Simulation summary

With Boltzmann equation in r2SCAN, we obtain for Nb3N2 (R-3c) (remark: without scattering by electrons; metallic, and in good metals electrons carry most of the heat; the lattice part leaves out scattering by electrons, so may be too high) an electronic thermal conductivity by Wiedemann Franz at 300 K (r2SCAN) of 16.00 W/(m K), a ratio of the best direction's lattice thermal conductivity to the worst's at 300 K by the Boltzmann equation in r2SCAN of 1.01, a lattice thermal conductivity in its worst direction at 300 K by the Boltzmann equation in r2SCAN of 57.20 W/(m K) and a mean lattice thermal conductivity in r2SCAN at 300 K of 57.65 W/(m K).
With r²SCAN, we obtain for SrGaN (P4/nmm) (remark: without scattering by electrons; metallic, and in good metals electrons carry most of the heat; the lattice part leaves out scattering by electrons, so may be too high) an electronic thermal conductivity by Wiedemann Franz at 300 K (PBEsol) of 26.00 W/(m K), a lattice thermal conductivity along a at 300 K by the Boltzmann equation in r2SCAN of 2.28 W/(m K), a lattice thermal conductivity along b at 300 K by the Boltzmann equation in r2SCAN of 2.28 W/(m K), a lattice thermal conductivity along c at 300 K by the Boltzmann equation in r2SCAN of 1.20 W/(m K), a mean lattice thermal conductivity with one isotope of each element at 300 K by the Boltzmann equation in r2SCAN of 1.93 W/(m K) and a lattice thermal conductivity in its best direction at 300 K by the Boltzmann equation in r2SCAN of 2.28 W/(m K).
With HSE, we obtain for In3GeO6 (Cmc21) (remark: without scattering by electrons; metallic, and in good metals electrons carry most of the heat; the lattice part leaves out scattering by electrons, so may be too high) an electronic thermal conductivity by Wiedemann Franz at 300 K (r2SCAN) of 23.00 W/(m K), a lattice thermal conductivity along a at 300 K by the Boltzmann equation in HSE06 of 2.92 W/(m K), a lattice thermal conductivity along b at 300 K by the Boltzmann equation in HSE06 of 2.66 W/(m K), a lattice thermal conductivity along c at 300 K by the Boltzmann equation in HSE06 of 3.31 W/(m K), a mean lattice thermal conductivity with one isotope of each element at 300 K by the Boltzmann equation in HSE06 of 2.97 W/(m K) and a lattice thermal conductivity in its best direction at 300 K by the Boltzmann equation in HSE06 of 3.31 W/(m K).
Calculations on CuGeAsTe (R3m) with HSE (remark: without scattering by electrons; metallic, and in good metals electrons carry most of the heat; the lattice part leaves out scattering by electrons, so may be too high) yield an electronic thermal conductivity by Wiedemann Franz at 300 K (r2SCAN) of 15.00 W/(m K), a lattice thermal conductivity along a at 300 K by the Boltzmann equation in HSE06 of 12.88 W/(m K), a lattice thermal conductivity along b at 300 K by the Boltzmann equation in HSE06 of 12.88 W/(m K), a lattice thermal conductivity along c at 300 K by the Boltzmann equation in HSE06 of 10.61 W/(m K), a mean lattice thermal conductivity with one isotope of each element at 300 K by the Boltzmann equation in HSE06 of 12.46 W/(m K) and a lattice thermal conductivity in its best direction at 300 K by the Boltzmann equation in HSE06 of 12.88 W/(m K).
Calculations on Sc3GeN2 (P63/mmc) with HSE (remark: without scattering by electrons; metallic, and in good metals electrons carry most of the heat; the lattice part leaves out scattering by electrons, so may be too high) yield an electronic thermal conductivity by Wiedemann Franz at 300 K (r2SCAN) of 22.00 W/(m K), a lattice thermal conductivity along a at 300 K by the Boltzmann equation in HSE06 of 9.42 W/(m K), a lattice thermal conductivity along b at 300 K by the Boltzmann equation in HSE06 of 9.42 W/(m K), a lattice thermal conductivity along c at 300 K by the Boltzmann equation in HSE06 of 6.89 W/(m K), a mean lattice thermal conductivity with one isotope of each element at 300 K by the Boltzmann equation in HSE06 of 8.84 W/(m K) and a lattice thermal conductivity in its best direction at 300 K by the Boltzmann equation in HSE06 of 9.42 W/(m K).
Calculations on La3GdO (Pm-3m) with Boltzmann equation in r2SCAN (remark: without scattering by electrons or spins; metallic, and in good metals electrons carry most of the heat; the lattice part leaves out scattering by electrons, so may be too high) yield an electronic thermal conductivity by Wiedemann Franz at 300 K (PBEsol) of 16.00 W/(m K), a ratio of the best direction's lattice thermal conductivity to the worst's at 300 K by the Boltzmann equation in r2SCAN of 1.00, a lattice thermal conductivity in its worst direction at 300 K by the Boltzmann equation in r2SCAN of 7.17 W/(m K) and a mean lattice thermal conductivity in r2SCAN at 300 K of 7.17 W/(m K).
With r²SCAN, we obtain for Pd2InSe3 (P-3m1) (remark: without scattering by electrons; metallic, and in good metals electrons carry most of the heat; the lattice part leaves out scattering by electrons, so may be too high) an electronic thermal conductivity by Wiedemann Franz at 300 K of 12.00 W/(m K), a lattice thermal conductivity along a at 300 K by the Boltzmann equation in r2SCAN of 1.66 W/(m K), a lattice thermal conductivity along b at 300 K by the Boltzmann equation in r2SCAN of 1.66 W/(m K), a lattice thermal conductivity along c at 300 K by the Boltzmann equation in r2SCAN of 1.17 W/(m K), a mean lattice thermal conductivity with one isotope of each element at 300 K by the Boltzmann equation in r2SCAN of 1.51 W/(m K) and a lattice thermal conductivity in its best direction at 300 K by the Boltzmann equation in r2SCAN of 1.66 W/(m K).
With Boltzmann equation in the hybrid HSE06+D3, we obtain for Ge5Te6 (R-3m) (remark: without scattering by electrons; metallic, and in good metals electrons carry most of the heat; the lattice part leaves out scattering by electrons, so may be too high) an electronic thermal conductivity by Wiedemann Franz at 300 K (r2SCAN) of 6.90 W/(m K) and a mean lattice thermal conductivity in HSE06 at 300 K of 2.95 W/(m K).
Calculations on Ba3Nb4O12 (Im-3m) with HSE (remark: without scattering by electrons; metallic, and in good metals electrons carry most of the heat; the lattice part leaves out scattering by electrons, so may be too high) yield an electronic thermal conductivity by Wiedemann Franz at 300 K (r2SCAN) of 39.00 W/(m K), a lattice thermal conductivity along a at 300 K by the Boltzmann equation in HSE06 of 8.93 W/(m K), a lattice thermal conductivity along b at 300 K by the Boltzmann equation in HSE06 of 8.93 W/(m K), a lattice thermal conductivity along c at 300 K by the Boltzmann equation in HSE06 of 8.93 W/(m K), a mean lattice thermal conductivity with one isotope of each element at 300 K by the Boltzmann equation in HSE06 of 8.96 W/(m K) and a lattice thermal conductivity in HSE06 at 300 K in the best direction of 8.93 W/(m K).
Calculations on CrCoGe (P63/mmc) with r²SCAN (remark: metallic, and in good metals electrons carry most of the heat) yield an electronic thermal conductivity by Wiedemann Franz at 300 K (PBEsol) of 15.00 W/(m K), a Debye mean of the sound speeds of 3.10 km/s, a highest sound speed in any direction of 6.26 km/s, a lowest sound speed in any direction of 2.19 km/s, an acoustic impedance of a polycrystal of 45.1 MRayl and a least lattice thermal conductivity at 300 K by Cahill's model of 1.01 W/(m K).
Calculations on Y3InN2 (P63/mmc) with Boltzmann equation in the hybrid HSE06 (remark: without scattering by electrons; metallic, and in good metals electrons carry most of the heat; the lattice part leaves out scattering by electrons, so may be too high) yield an electronic thermal conductivity by Wiedemann Franz at 300 K (PBEsol) of 27.00 W/(m K), a ratio of the best direction's lattice thermal conductivity to the worst's at 300 K by the Boltzmann equation in HSE06 of 1.96, a lattice thermal conductivity in its worst direction at 300 K by the Boltzmann equation in HSE06 of 3.89 W/(m K) and a mean lattice thermal conductivity in HSE06 at 300 K of 6.39 W/(m K).
With Boltzmann equation in r2SCAN, we obtain for CaGeN (P4/nmm) (remark: without scattering by electrons; metallic, and in good metals electrons carry most of the heat; the lattice part leaves out scattering by electrons, so may be too high) an electronic thermal conductivity by Wiedemann Franz at 300 K (r2SCAN) of 34.00 W/(m K), a ratio of the best direction's lattice thermal conductivity to the worst's at 300 K by the Boltzmann equation in r2SCAN of 1.13, a lattice thermal conductivity in its worst direction at 300 K by the Boltzmann equation in r2SCAN of 5.97 W/(m K), a mean lattice thermal conductivity at 300 K by the Boltzmann equation in r2SCAN of 6.22 W/(m K) and a mean lattice thermal conductivity in r2SCAN at 300 K in grains of 20 nm of 3.6 W/(m K).
With Boltzmann equation in the hybrid HSE06, we obtain for Sc2GeSe (R-3m) (remark: without scattering by electrons; metallic, and in good metals electrons carry most of the heat; the lattice part leaves out scattering by electrons, so may be too high) an electronic thermal conductivity by Wiedemann Franz at 300 K (r2SCAN) of 29.00 W/(m K), a ratio of the best direction's lattice thermal conductivity to the worst's at 300 K by the Boltzmann equation in HSE06 of 1.06, a lattice thermal conductivity in its worst direction at 300 K by the Boltzmann equation in HSE06 of 12.11 W/(m K), a mean lattice thermal conductivity at 300 K by the Boltzmann equation in HSE06 of 12.61 W/(m K) and a mean lattice thermal conductivity in HSE06 at 300 K in grains of 20 nm of 5.78 W/(m K).
With Boltzmann equation in r2SCAN+rVV10, we obtain for Ge3Te4 (R-3m) (remark: without scattering by electrons; metallic, and in good metals electrons carry most of the heat; the lattice part leaves out scattering by electrons, so may be too high) an electronic thermal conductivity by Wiedemann Franz at 300 K (r2SCAN) of 10.00 W/(m K), a ratio of the lattice thermal conductivity in r2SCAN with dispersion forces at 300 K in the best direction to that in the worst of 4.3 and a lattice thermal conductivity in its worst direction at 300 K by the Boltzmann equation in r2SCAN of 0.56 W/(m K).
With r²SCAN, we obtain for Ba3Nb2O7 (I4/mmm) (remark: metallic, and in good metals electrons carry most of the heat) an electronic thermal conductivity by Wiedemann Franz at 300 K of 36.00 W/(m K), a Debye mean of the sound speeds of 3.63 km/s, a highest sound speed in any direction of 6.58 km/s, a lowest sound speed in any direction of 2.83 km/s, an acoustic impedance of a polycrystal of 39.1 MRayl and a least lattice thermal conductivity at 300 K by Cahill's model of 0.99 W/(m K).
With HSE06+D3, we obtain for Sn5Te6 (R-3m) (remark: without scattering by electrons; metallic, and in good metals electrons carry most of the heat; the lattice part leaves out scattering by electrons, so may be too high) an electronic thermal conductivity by Wiedemann Franz at 300 K (r2SCAN) of 6.70 W/(m K) and a mean lattice thermal conductivity with one isotope of each element at 300 K by the Boltzmann equation in HSE06 of 2.68 W/(m K).
Calculations on ZrTe4 (P4/mcc) with r²SCAN (remark: without scattering by electrons; metallic, and in good metals electrons carry most of the heat; the lattice part leaves out scattering by electrons, so may be too high) yield an electronic thermal conductivity by Wiedemann Franz at 300 K of 8.10 W/(m K), a lattice thermal conductivity along a at 300 K by the Boltzmann equation in r2SCAN of 3.28 W/(m K), a lattice thermal conductivity along b at 300 K by the Boltzmann equation in r2SCAN of 3.28 W/(m K), a lattice thermal conductivity along c at 300 K by the Boltzmann equation in r2SCAN of 5.30 W/(m K), a mean lattice thermal conductivity with one isotope of each element at 300 K by the Boltzmann equation in r2SCAN of 4.02 W/(m K) and a lattice thermal conductivity in its best direction at 300 K by the Boltzmann equation in r2SCAN of 5.30 W/(m K).
With Boltzmann equation in r2SCAN, we obtain for Sc2SiTe (R-3m) (remark: without scattering by electrons; metallic, and in good metals electrons carry most of the heat; the lattice part leaves out scattering by electrons, so may be too high) an electronic thermal conductivity by Wiedemann Franz at 300 K (r2SCAN) of 34.00 W/(m K), a ratio of the lattice thermal conductivity in r2SCAN at 300 K in the best direction to that in the worst of 1.03, a lattice thermal conductivity in r2SCAN at 300 K in the worst direction of 8.75 W/(m K) and a mean lattice thermal conductivity at 300 K by the Boltzmann equation in r2SCAN of 8.94 W/(m K).
With r²SCAN, we obtain for CuPdS2 (Pmna) (remark: metallic, and in good metals electrons carry most of the heat) an electronic thermal conductivity by Wiedemann Franz at 300 K of 24.00 W/(m K), a Debye mean of the sound speeds of 1.57 km/s, a highest sound speed in any direction of 6.48 km/s, a lowest sound speed in any direction of 0.81 km/s, an acoustic impedance of a polycrystal of 24.7 MRayl and a least lattice thermal conductivity at 300 K by Cahill's model of 0.59 W/(m K).
Calculations on SrHfP2 (R-3m) with r²SCAN (remark: without scattering by electrons; metallic, and in good metals electrons carry most of the heat; the lattice part leaves out scattering by electrons, so may be too high) yield an electronic thermal conductivity by Wiedemann Franz at 300 K (PBEsol) of 23.00 W/(m K), a lattice thermal conductivity along a at 300 K by the Boltzmann equation in r2SCAN of 8.45 W/(m K), a lattice thermal conductivity along b at 300 K by the Boltzmann equation in r2SCAN of 8.45 W/(m K), a lattice thermal conductivity along c at 300 K by the Boltzmann equation in r2SCAN of 6.01 W/(m K), a mean lattice thermal conductivity with one isotope of each element at 300 K by the Boltzmann equation in r2SCAN of 7.76 W/(m K) and a lattice thermal conductivity in its best direction at 300 K by the Boltzmann equation in r2SCAN of 8.45 W/(m K).
With Boltzmann equation in r2SCAN+rVV10, we obtain for GeAsTe3 (P21/m) (remark: without scattering by electrons; metallic, and in good metals electrons carry most of the heat; the lattice part leaves out scattering by electrons, so may be too high) an electronic thermal conductivity by Wiedemann Franz at 300 K (r2SCAN) of 5.20 W/(m K), a ratio of the best direction's lattice thermal conductivity to the worst's at 300 K by the Boltzmann equation in r2SCAN of 2.95, a lattice thermal conductivity in its worst direction at 300 K by the Boltzmann equation in r2SCAN of 0.37 W/(m K) and a mean lattice thermal conductivity at 300 K by the Boltzmann equation in r2SCAN of 0.77 W/(m K).
Calculations on Y2AgS (Cmcm) with Boltzmann equation in r2SCAN (remark: without scattering by electrons; metallic, and in good metals electrons carry most of the heat; the lattice part leaves out scattering by electrons, so may be too high) yield an electronic thermal conductivity by Wiedemann Franz at 300 K (r2SCAN) of 18.00 W/(m K), a ratio of the best direction's lattice thermal conductivity to the worst's at 300 K by the Boltzmann equation in r2SCAN of 3.79, a lattice thermal conductivity in its worst direction at 300 K by the Boltzmann equation in r2SCAN of 1.80 W/(m K) and a mean lattice thermal conductivity in r2SCAN at 300 K of 4.64 W/(m K).
With HSE, we obtain for GaZrSe (P4/nmm) (remark: without scattering by electrons; metallic, and in good metals electrons carry most of the heat; the lattice part leaves out scattering by electrons, so may be too high) an electronic thermal conductivity by Wiedemann Franz at 300 K (r2SCAN) of 22.00 W/(m K), a lattice thermal conductivity along a at 300 K by the Boltzmann equation in HSE06 of 13.89 W/(m K), a lattice thermal conductivity along b at 300 K by the Boltzmann equation in HSE06 of 13.89 W/(m K), a lattice thermal conductivity along c at 300 K by the Boltzmann equation in HSE06 of 5.17 W/(m K), a mean lattice thermal conductivity with one isotope of each element at 300 K by the Boltzmann equation in HSE06 of 11.76 W/(m K) and a lattice thermal conductivity in its best direction at 300 K by the Boltzmann equation in HSE06 of 13.89 W/(m K).